Q: What does GGA-PBEsol give for Zn3CdGa2N2O4 (P1, triclinic)?
A: The electron effective mass is 0.12 electron masses.

Task: estimate the GGA-PBEsol result for CsRbNiH4 (I-4m2) (on the lattice of CsRbPdH4).
Answer: electron effective mass 0.71 electron masses

Task: estimate the rev-vdW-DF2 result for AgHS (Aem2, orthorhombic) (remark: doubtful).
Answer: electron effective mass 0.50 electron masses

Task: estimate the GGA-PBEsol result for AuGaClBr3 (P1).
Answer: electron effective mass 0.48 electron masses

Q: What does vdW-DF2 give for C12H4I4Te2S4 (P-1, triclinic) (remark: doubtful)?
A: The electron effective mass is 0.72 electron masses.

Task: estimate the HSE result for YCdAsO (P4/nmm, tetragonal) (at the lattice parameters of YZnAsO).
Answer: electron effective mass 0.87 electron masses

Q: What does TASK give for CsNa4Cl5 (Immm, orthorhombic)?
A: The electron effective mass is 0.50 electron masses.

Task: estimate the SCAN result for InSiP (R3m, rhombohedral) (remark: doubtful).
Answer: electron effective mass 0.31 electron masses

Task: estimate the rev-vdW-DF2 result for alpha-La2WO6 (-2.25% biaxial strain parallel to (001), zero out-of-plane strain).
Answer: electron effective mass 1.48 electron masses

Q: What does r²SCAN give for Ba2LaBiO6 (R-3)?
A: The electron effective mass is 0.53 electron masses.

Q: What does r²SCAN give for AgSeO3 (P21/m, monoclinic) (at the lattice parameters of AgTeO3)?
A: The electron effective mass is 1.89 electron masses.

Task: estimate the HSE result for CaTiCl5 (C2/c, monoclinic) (remark: doubtful).
Answer: electron effective mass 2.73 electron masses